KY2AgO4 in C2/m, -2.4% biaxial strain in the (010) plane by DFT-PBEsol => calculated direct band gap 2.521 eV
wurtzite carborundum, B4-type starting model by DFT (r2SCAN) => elastic modulus C33 577.6 GPa, elastic modulus C44 165.7 GPa, relative total energy (P63mc phase taken as zero) 4.20 meV per atom, polycrystalline Poisson's ratio ν (Hill average) 0.157, hardness (Vickers, empirical estimate) 30.57 GPa, longitudinal wave velocity of the polycrystalline aggregate 12.43 km s⁻¹; vs measured: SiC (phase not stated): Poisson's ratio 0.17 (dense ceramic), Knoop hardness 2600 kgf/mm² (298 K), longitudinal speed of sound 12.18 km/s (ceramic, SiC-B grade, density 3.23 g/cm3)